Computed values

At the HSE06 on r²SCAN geometries level, SiGe (F-43m) with Bi on 3.12% of the Ge sites (7.3×10²⁰ cm⁻³) (ordered alloy, periodic array of neutral dopants, at the undoped r2SCAN lattice, no spin-orbit coupling) (remark: not checked against measurements) shows an impurity scattering potential for electrons (rms matrix element times cell volume) at q = 0.57 Å⁻¹ and 0.04 eV from the conduction band edge of 28 eV Å³.
At the HSE06 on r²SCAN geometries level, substitutional Ge_(1−x)Bi_x (Fd-3m, x = 3.12%, [Bi] = 1.4×10²¹ cm⁻³) (periodic array of neutral dopants, at the undoped r2SCAN lattice, no spin-orbit coupling, conduction band edge taken at L) (remark: not checked against measurements) shows an impurity scattering potential for electrons (rms matrix element times cell volume) at q = 1.11 Å⁻¹ and 0.03 eV from the conduction band edge of 50 eV Å³.
At the r2SCAN level, Si:Sn (Fd-3m, [Sn] = 2.3×10²⁰ cm⁻³, 0.463% of Si sites) (periodic array of neutral dopants, at the undoped r2SCAN lattice, no spin-orbit coupling) (remark: not checked against measurements) shows an impurity scattering potential for electrons (rms matrix element times cell volume) at q = 0.39 Å⁻¹ and 0.00 eV from the conduction band edge of 7 eV Å³.
According to TASK on r²SCAN geometries, heavily Te-doped Si3Ge (P-4m2) with 2.08% substitution on the Si sublattice (7.5×10²⁰ cm⁻³) (ordered alloy, periodic array of neutral dopants, site beside 2 Si and 2 Ge, at the undoped r2SCAN lattice, site symmetry mm2, no spin-orbit coupling) (remark: not checked against measurements; another form is close in energy, and other methods may prefer it) has an impurity scattering potential for electrons (rms matrix element times cell volume) at q = 0.57 Å⁻¹ and 0.21 eV from the conduction band edge of 31 eV Å³.